First-principles data

crystal & symmetry & case & functional & remark & calculated band-gap energy [eV] \\
\hline
MoNiAs & No. 189 & (10$\bar{1}$0) surface, 5.2 Å film & r2SCAN+rVV10 & - & 0.00 \\
Ca4CuNi & Pmn21 & - & r2SCAN & - & 0.00 \\
ScAlO$_{3}$ perovskite & - & - & HSE06 & - & 6.61 \\
PrCu9Cd2 & #127 & - & HSE06 & - & 0.00 \\
TlMnCl3 & Pnma & (001) surface, 7.2 Å film & HSE12s & - & 4.45 \\
EuPd3 & - & (111) film, about 7 Å thick, with La for the outermost Eu & HSE03 & - & 0.00 \\
ordered Ga$_{0.5}$Al$_{0.5}$Bi & No. 160 & (11$\bar{2}$0) surface, 9.0 Å film & HISS & - & 1.01 \\
MgRh$_{2}$Si & No. 63 & - & HISS & - & 0.00 \\
Co$_{2}$MgSi & No. 71 & - & PBEsol & - & 0.00 \\
Rh$_{2}$AgGa$_{2}$ & No. 127 & (100) surface, 14.2 Å film & r2SCAN+D3(BJ)-ATM & - & 0.00 \\
Ni$_{2}$Al$_{2}$Se$_{5}$ & No. 164 & nanosheet, 2 layers & rVV10 & not the ground state; doubtful & 0.00 \\
Rb$_{4}$IrO$_{4}$ & No. 87 & (100) surface, 16.3 Å film & HISS & not the ground state & 1.78 \\
InSn$_{3}$ & No. 194 & - & HSE06 & - & 0.00 \\
Hf$_{2}$PtS$_{2}$Se$_{4}$ & No. 8 & - & HSE06+D3(BJ) & - & 1.48 \\
CaHOF & No. 31 & (100) surface, 10.6 Å film & r2SCAN+rVV10 & - & 4.88 \\
Nb4SnSe8 & F-43m & (001) surface, 10.5 Å film & HSE06 & - & 0.60 \\
In$_{2}$SbSe & No. 123 & - & HSE06 & - & 0.00 \\
TiNiAg & No. 107 & (110) surface, 13.4 Å film & r2SCAN & - & 0.00 \\
Mg$_{2}$Zn$_{3}$Al$_{2}$ & No. 12 & (100) surface, 9.1 Å film & HSE12 & - & 0.00 \\
MoIr$_{4}$Cu$_{3}$Al$_{4}$ & No. 5 & (100) surface, 8.1 Å film & r2SCAN+SOC & - & 0.00 \\
LaScPd$_{2}$Ga$_{2}$ & - & slab model of the (10$\bar{1}$0) surface, about 12 Å thick, with In for the outermost Ga & PBEsol+DMFT & - & 0.00 \\
Ti$_{2}$Pt$_{2}$In & No. 127 & (100) surface, 11.0 Å film & HSEsol & - & 0.00 \\
MgNiO$_{3}$ & No. 148 & - & DD-r2SCANH & - & 2.64 \\
Mg$_{2}$YAg & No. 44 & - & HSE06 & - & 0.00 \\